Computed values

bare Si(001)-2×1 surface, reaction PH3(g) → PH2* + H* (dissociative adsorption; PH2 goes to the Si atom and H to the Ge atom) at neighbouring atoms of two dimers in one row (bare Si and bare Ge), A = 2.36 nm² per surface cell by HSE06-D3(BJ)//r2SCAN+rVV10 (remark: not checked against measurements; a state with two lone dangling bonds may have a lower, spin-polarized form) => product energy referenced to the separated reactants -1.81 eV